Crystal	Symmetry	Case	Method	Lattice constant a [Å]	Cell length c [Å]	D_calc [g/cm^3]	Nearest-neighbor distance averaged over all atoms [Å]	Average first-shell bond length around the As site [Å]
trigonal GaB₅N₃As₃	P3m1, No. 156	at 4.5 GPa	r2SCAN+rVV10	2.848	17.72	5.211	1.774	1.954